Simulation summary

r2SCAN run on EuN7Si4Y(11-20) surface [P6_3mc] finished: surface energy σ = 1.83 J m⁻²
r2SCAN+rVV10 run on HfIn2S3(20-1) surface [P2_1/m] finished: surface energy σ = 0.26 J m⁻²
r2SCAN run on ordered PbTe0.5Se0.5(10-11) surface [R-3m] finished: surface energy σ = 0.31 J m⁻²
r2SCAN+rVV10 run on B2Na2O10TeY2(100) surface [P2_1/c] finished: surface energy σ = 1.04 J m⁻²
r2SCAN+rVV10 run on Ag3GeTe4 [I-42m], (112) surface finished: surface energy σ = 0.46 J m⁻²
PBEsol run on Ba11Bi14Cd8(100) surface [C2/m] finished: surface energy σ = 0.40 J m⁻²
r2SCAN run on Sc3PS2 [Immm], (105) surface finished: surface energy σ = 0.85 J m⁻²
r2SCAN+rVV10 run on Hf4N [Cmce], (041) surface finished: surface energy σ = 2.38 J m⁻²
PBEsol run on C3Cr2Ta2(001) surface [C2/m], spin-unpolarized finished: surface energy σ = 2.60 J m⁻²
r2SCAN run on Er5Pt2Tl4(130) surface [Pbam] finished: surface energy σ = 1.12 J m⁻²
r2SCAN run on BaO2Rb2(001) surface [P2_1/c] (remark: perhaps lowered by a distortion) finished: surface energy σ = 0.31 J m⁻²
r2SCAN+rVV10 run on ZrPd [Cmcm], (010) surface finished: surface energy σ = 1.86 J m⁻²